LaGa2Si2 (space group No. 164) was studied in vdW-DF-C09, where its calculated band gap equals 0.0 eV.

Within HSE, Ba3PdO4 (space group I4/mmm) is found to have a calculated band gap of 3.7 eV.